{"compound": "LaZr2Zn", "space_group": "P4/mmm", "method": "DFT (PBEsol)", "electron-phonon resistivity at 300 K [uOhm cm]": 44}
{"compound": "α-ZrBaP₂O₈", "space_group": "C2/m", "method": "hybrid DFT (HSE06)", "maximum phonon frequency at Γ (simulation cell) [1/cm]": 1213}
{"compound": "Ca2AuO2Br", "space_group": "R-3m", "system": "-4.5% biaxial strain in the (0001) plane", "method": "DFT (PBEsol)", "static dielectric constant": 9}
{"compound": "NbCs₃SeTe₃", "space_group": "R3m", "method": "HLE17", "harmonic mean of the directional hole effective masses [m₀]": 1.637}
{"compound": "CuCo₂VTa₂", "space_group": "C2/m", "method": "hybrid DFT (HSE06)", "Debye temperature ΘD from the average sound velocity [K]": 402.8}
{"compound": "ZrCu5Sb", "space_group": "P4/mmm", "method": "PET-MAD-S 1.6 (machine-learned potential)", "remark": "doubtful: it relaxed to a cell whose proportions differ from the given one's by over 8%", "wavenumber of the lowest-lying optical phonon at the Brillouin zone centre (negative if imaginary) [1/cm]": 19.67}
{"compound": "delafossite CuYO₂", "space_group": "R3̄m", "method": "evGW0@r2SCAN", "calculated VBM–CBM gap [eV]": 3.9, "experiment": "CuYO2 (phase not stated): optical gap = 3.5 eV"}
{"compound": "Al₄Ru₂Ti₃Sc₃", "space_group": "I4/mmm", "system": "+2.25% shear deformation between [100] and [001]", "method": "DFT (r2SCAN)", "near-Fermi-level density of states (DOS, window half-width ≈ 0.4 eV) [states/eV per atom]": 0.725, "strain energy per atom [meV per atom]": 2.172, "shear stress τ [GPa]": 1.872}
{"compound": "Cd4STeSe2", "space_group": "Pc", "method": "SevenNet-l3i5 (machine-learned potential)", "transverse sound velocity vt of the polycrystalline aggregate [km/s]": 1.581, "Debye temperature ΘD from the average sound velocity [K]": 169.9}
{"compound": "AuGeSb", "space_group": "P2₁3", "method": "PET-OMat-S (machine-learned potential)", "remark": "without LO-TO splitting", "maximum zone-center phonon frequency (no LO-TO splitting) [1/cm]": 173}
{"compound": "Mo₂V₅", "space_group": "I4/mmm", "system": "at a pressure of 5 GPa", "method": "DFT (PBEsol)", "wavenumber of the lowest-lying optical phonon at the Brillouin zone centre (negative if imaginary) [1/cm]": 51.09}
{"compound": "Zn₂Cd₄Se₃STe₂", "space_group": "C2", "method": "SCAN+rVV10", "remark": "doubtful: it includes the strain energy of another functional's geometry", "formation energy [eV atom⁻¹]": -0.6}
{"compound": "AgCuB₂S₂Se₂", "space_group": "C2", "system": "+0.8% (010) biaxial strain", "method": "hybrid DFT (HSE06)", "calculated VBM–CBM gap [eV]": 2.6}
{"compound": "GaCuNb₄", "space_group": "I422", "method": "hybrid DFT (HSE06)", "cell volume per atom [Å³/atom]": 16}
{"compound": "SiSeS", "space_group": "P2/m", "method": "PET-OMat-S+D3(BJ) (machine-learned potential)", "cell volume per atom [Å³/atom]": 20}
{"compound": "SnZn₂Mg₃", "space_group": "P4/mmm", "method": "WC", "cell volume per atom [Å³/atom]": 19}
{"compound": "RhLiNa₂H₆", "space_group": "P3̄m1", "method": "hybrid DFT (HSE06)", "calculated minimum vertical band gap [eV]": 4.238, "harmonic mean of the directional hole effective masses [m₀]": 1.064}
{"compound": "Al₄Cu₂AgIr", "space_group": "Cmm2", "system": "at the lattice parameters of IrCoCu₂Al₄", "method": "mBEEF", "calculated VBM–CBM gap [eV]": 0.0}
{"compound": "ordered Sr₀.₅Ca₀.₅I₀.₇₅Br₁.₂₅", "space_group": "Cm", "method": "r2SCAN+D3(BJ)", "me* [m₀]": 0.79}
{"compound": "Sc2Zr2SiGe3As4", "space_group": "Fmm2", "method": "PET-MAD-S 1.6 (machine-learned potential)", "cell volume per atom [Å³/atom]": 19}
{"compound": "Zn₃PbS₂Te₂", "space_group": "R3m", "method": "DFT (r2SCAN)", "near-Fermi-level density of states (DOS, window half-width ≈ 0.2 eV) [states/eV per atom]": 0.206}
{"compound": "PdCsBr₃", "space_group": "C2/m", "method": "rSCAN", "remark": "doubtful: it includes the strain energy of another functional's geometry", "formation energy [eV atom⁻¹]": -1.2}
{"compound": "Cd2Mg2ZnSe5", "space_group": "R3m", "method": "DFT (PBEsol)", "me* [m₀]": 0.11}
{"compound": "LN-type TiZnO₃", "method": "HSE06+BSE", "binding energy E_bind of the lowest momentum-direct exciton [eV]": 0.483, "lowest dipole-allowed exciton energy [eV]": 4.262, "real part of the complex refractive index at 589 nm with excitonic effects": 2.442}
{"compound": "AuPdTi", "space_group": "I4mm", "system": "-1.5% (110) biaxial strain", "method": "HSEsol", "calculated VBM–CBM gap [eV]": 0.0}
{"compound": "LiInCaS₃", "space_group": "C2/m", "method": "GAM", "remark": "doubtful", "harmonic mean of the directional hole effective masses [m₀]": 1.015}
{"compound": "Te2O2I7Br", "space_group": "P1", "method": "BEEF-vdW", "harmonic mean of the directional hole effective masses [m₀]": 1.614}
{"compound": "Ba₈P₄SO", "space_group": "C2/m", "method": "DFT (r2SCAN)", "remark": "doubtful", "harmonic mean of the directional hole effective masses [m₀]": 0.815}
{"compound": "ScBaGeF", "space_group": "P4/nmm", "method": "DFT (PBEsol)", "bulk modulus B0 [GPa]": 44}
{"compound": "In₃Pd₂Pt", "space_group": "P4/mmm", "method": "PET-MAD-S 1.6 (machine-learned potential)", "elastic constant C44 [GPa]": 52.06, "νH": 0.417, "longitudinal sound speed in the polycrystalline material [km/s]": 3.498, "transverse sound velocity vt of the polycrystalline aggregate [km/s]": 1.322, "Debye temperature ΘD from the average sound velocity [K]": 171.8}
{"compound": "Al₃P₂As", "space_group": "P3m1", "system": "uniaxial strain ε = +1.5% along [11̄00]", "method": "r2SCAN+rVV10", "calculated minimum vertical band gap [eV]": 2.755}
{"compound": "ZnSrSi", "space_group": "P6₃/mmc", "method": "rev-vdW-DF2", "formation energy [eV atom⁻¹]": -0.5}